DFT results

compound  method  remark  result
Ge monomer on Mg(0001)  DFT-PBEsol  the same calculation in r2SCAN+rVV10 missed its lab check on barriers  E_d (hopping, easiest direction) 0.109 eV; energy barrier for the exchange mechanism with a surface atom 0.364 eV
a single F adatom on monolayer 1T-HfSe2  r²SCAN+rVV10  this method missed its lab check on barriers; may depend on the cell and k-mesh  E_d (hopping, easiest direction) 0.841 eV
single Zr atom adsorbed on monolayer 1T-HfS₂  rev-vdW-DF2  the same calculation in r2SCAN+rVV10 missed its lab check on barriers  E_d (hopping, easiest direction) 0.974 eV
individual manganese atom adsorbed on the (111) surface of silver under an equibiaxial compressive strain of 1.5%  RPBE  not checked against measurements  E_d (hopping, easiest direction) 0.038 eV